DFT results

Compound & Case & Theory & Result \\
\hline
gaseous AlMeF2 & name: difluoro(methyl)aluminium & ωB97X-D3(BJ) & Hirshfeld atomic charge of Al 0.73 e; Hirshfeld charge of the methyl ligand -0.13 e; Hirshfeld charge q(F) per atom -0.30 e \\
gaseous Al(SiCl3)Cl2⁺ & doublet, rearranged, cation of: dichloro(trichlorosilyl)aluminium & ωB97X-D3(BJ) & Hirshfeld atomic charge of Al 0.64 e; Hirshfeld atomic spin population of aluminum 0.01 \\
gaseous AlCl2(OCH2CF3)⁺ & doublet, cation of: dichloro(2,2,2-trifluoroethoxo)aluminium & ωB97X-D3(BJ) & Hirshfeld atomic charge of Al 0.57 e; Hirshfeld charge q(Cl) per atom -0.10 e; Hirshfeld charge on the 2,2,2-trifluoroethoxo ligand 0.62 e; Hirshfeld atomic spin population of aluminum 0.01; Hirshfeld spin population on each Cl atom 0.03; Hirshfeld spin population on the 2,2,2-trifluoroethoxo ligand 0.92 \\
gaseous AlMe2Ph⁻ & doublet, anion of: dimethyl(phenyl)aluminium & ωB97X-D3(BJ) & Hirshfeld atomic charge of Al 0.12 e; Hirshfeld charge on each CH3 ligand -0.34 e; Hirshfeld charge on the phenyl ligand -0.45 e; Hirshfeld atomic spin population of aluminum 0.72; Hirshfeld fragment spin population per methyl ligand 0.08; Hirshfeld spin population on the phenyl ligand 0.12 \\